PBE0-D3(BJ)//ωB97X-D3(BJ) predicts that the gas-phase dissociation GeEt2 → GeEt + C2H5 (remark: not checked against measurements) has a bond dissociation energy (BDE) at 0 K of 2.46 eV. CCSD(T)//ωB97X-D3(BJ) predicts that the gas-phase dissociation HfCl2(OMe) → HfCl2 + OCH3 (remark: not checked against measurements; spin-contaminated) has a bond dissociation energy (BDE) at 0 K of 5.27 eV. r²SCAN-D4//ωB97X-D3(BJ) gives the gas-phase dissociation PMe → P + CH3 (remark: not checked against measurements) a bond dissociation energy (BDE) at 0 K of 2.68 eV. PBE0-D3(BJ)//ωB97X-D3(BJ) gives the dissociation of TaCl₂Br into TaClBr and Cl in the gas phase (remark: not checked against measurements; a ground state's spin is unsure) a bond dissociation energy (BDE) at 0 K of 4.72 eV. CCSD(T)//ωB97X-D3(BJ) predicts that the gas-phase dissociation CoH(CO) → CoH + CO (remark: not checked against measurements; spin-contaminated) has a bond dissociation energy (BDE) at 0 K of 1.58 eV. CCSD(T)//ωB97X-D3(BJ) predicts that the gas-phase dissociation AlOF2 → AlF2 + O (remark: not checked against measurements) has a bond dissociation energy (BDE) at 0 K of 4.55 eV. ωB97M-V//ωB97X-D3(BJ) gives the gas-phase dissociation SiH3(CH2Ph) → SiH3 + CH2Ph (remark: not checked against measurements) a bond dissociation energy (BDE) at 0 K of 3.25 eV. PBE0-D3(BJ)//ωB97X-D3(BJ) gives the gas-phase dissociation SnMe2(OH) → SnMe(OH) + CH3 (remark: not checked against measurements) a bond dissociation energy (BDE) at 0 K of 1.29 eV. ωB97M-V//ωB97X-D3(BJ) predicts that the gas-phase dissociation CuCl(OH) → CuCl + OH (remark: not checked against measurements; the double hybrid and the other functionals disagree) has a bond dissociation energy (BDE) at 0 K of 2.46 eV. r²SCAN-D4//ωB97X-D3(BJ) gives the gas-phase dissociation 2-C5F8 → CF3CFCCCF3 + F (parent molecule: octafluoro-2-pentyne) (remark: not checked against measurements) a bond dissociation energy (BDE) at 0 K of 4.16 eV. CCSD(T)//ωB97X-D3(BJ) predicts that the dissociation of H₂NCH₂CH₂NH₂ into NH₂CHCH₂NH₂ and H in the gas phase (parent molecule: ethylenediamine) (remark: not checked against measurements) has a bond dissociation energy (BDE) at 0 K of 3.87 eV. PBE0-D3(BJ)//ωB97X-D3(BJ) gives the gas-phase dissociation InMe(NHMe) → InMe + NHMe (remark: not checked against measurements) a bond dissociation energy (BDE) at 0 K of 1.28 eV.